Calculated properties

Crystal  Symmetry  System  Functional  Effective mass of electrons [m_0]
Ca3NSb  Pm-3m  on the lattice of Ca3NBi  PBEsol  0.15
SiGeO4  P1, No. 1  -  PBEsol  0.60
Pb7Bi4Se13  C2/m  +1% uniaxial strain along [100], other dimensions held  LDA  0.13
BaAl2HfO6  I-42m  -  PBE  1.56